DFT results

r²SCAN+rVV10 run on α-cristobalite SiO2(101) surface with 4.9 single silanol groups per nm², band of the scissor of CH2 bonded to two C (mixed with the antisymmetric deformation of CH3 bonded to O; antisymmetric deformation of CH3 bonded to C; 2 modes per cell) at the reacting site after the step O-H* + Si(nPr)(OMe)3 → O-Si(nPr)(OMe)2* + MeOH, 1.6 nm² cell (remark: the product may have lower forms) finished: share of the assigned vibration in the band = 37 %